Calculated properties

DFT (PBEsol) predicts that Mo substituting for Al in B2 CoAl in Pm-3m (1 in 16) has a net spin magnetisation per cell of 2.653 μB and a largest atomic spin magnetic moment of 0.192 μB.
HSE06@PBE gives germanium incorporated on the silicon sublattice (6-fold site) in orthorhombic ordered Sn0.25Si0.75O2 in Immm (1 in 12) a calculated largest gap near EF of 4.887 eV and a calculated gap between the highest occupied and lowest unoccupied levels of 4.887 eV.
HSE06@PBE predicts that the alpha-quartz SiO2 (0001) surface in P3221 (5.5 Å film) has an electron affinity (EA) of 4.21 eV. When SiO2 (amorphous) is measured, the electron affinity is 0.9 eV (300 K, approximate).
PET-OMat-S+D3(BJ) (machine-learned potential) predicts that a free-standing 2D crystal of monoclinic YBi2SbS6 in Cm (2 layers) has an energy of cleavage of 0.32 J m-2.